DFT results

Compound  Symmetry  System  Method  Distance of the beryllium atom from its nominal lattice position [Å]
zincblende aluminum antimonide  -  beryllium substitutional on aluminum, defect charge of -1  r2SCAN  0.00
diamond-cubic germanium  -  beryllium on a lattice site, defect charge of -2  r2SCAN  0.00
zinc-blende InAs  F-43m  Be on In's site, charge -1  r2SCAN  0.00
cubic aluminum arsenide  -  beryllium substitutional on aluminum, defect charge of -1  r2SCAN  0.00
w-aluminum nitride  -  beryllium substitutional on aluminum, defect charge of -1  r2SCAN  0.03
zincblende GeSi  F-43m  beryllium substitutional on silicon, ordered cell, defect charge -2  r2SCAN  0.00